Calculated properties

rev-vdW-DF2 on r2SCAN+rVV10 geometries predicts that one triplet O2 molecule in non-crystalline GeO2 (at one cell's bottleneck, in a ring of 8 Ge and 8 O atoms, centred 1.44 Å from the nearest atom of the undisturbed glass, closest contact O to O 2.57 Å) (remark: not checked against measurements; a learned potential made the glass; bonds of the glass change; the search can miss sites where the gas takes an electron or reacts; the barrier is only a lower bound for its path) has a barrier to permeation (highest point of the easiest path through the glass, relative to the free gas) of 1.23 eV and a barrier to diffusion (highest point of the easiest path through the glass, relative to the lowest site) of 1.50 eV.

r2SCAN+rVV10 gives one Ne atom in non-crystalline MgAl2O4 (at one cell's bottleneck, in a ring of 5 Al, 1 Mg and 6 O atoms, centred 1.8 Å from the nearest atom of the undisturbed glass, closest contact Ne to Mg 2.08 Å) (remark: not checked against measurements; a learned potential made the glass) a barrier to permeation (highest point of the easiest path through the glass, relative to the free gas) of 2.07 eV, a barrier to diffusion (highest point of the easiest path through the glass, relative to the lowest site) of 2.11 eV and a zero-point correction to the barrier to permeation of 0.05 eV.